Simulation summary

1. tetragonal In5AsP4 [I-4, No. 82]: r2SCAN+rVV10 bulk elastic modulus 68 GPa
2. Ca2In [Pnma]: r2SCAN bulk elastic modulus 30 GPa
3. tetragonal AuZn15Sn16Sb32 [P-4, No. 81]: PBEsol bulk elastic modulus 48 GPa
4. trigonal PtCuSn2 [P-3m1, No. 164]: r2SCAN+rVV10 bulk elastic modulus 116 GPa
5. orthorhombic ZnInGaO4 [Imma, No. 74]: r2SCAN bulk elastic modulus 171 GPa
6. Y2RhGa [P21/m]: r2SCAN+rVV10 bulk elastic modulus 82 GPa
7. tetragonal TaW4Mo4 [I4/mmm, No. 139]: r2SCAN bulk elastic modulus 286 GPa
8. YMnB [Cmcm]: r2SCAN bulk elastic modulus 74 GPa
9. trigonal Te [P3121]: r2SCAN+rVV10 bulk elastic modulus 25 GPa; vs experimental value: bulk modulus = 23 GPa (measurement temperature between 1 and 300 K)
10. monoclinic GdP5 [P2_1/m, No. 11]: r2SCAN bulk elastic modulus 67 GPa
11. Mg7ReO6(O2)5 [P1]: r2SCAN bulk elastic modulus 120 GPa
12. cubic BaOs4Sb12 [Im-3, No. 204]: r2SCAN bulk elastic modulus 107 GPa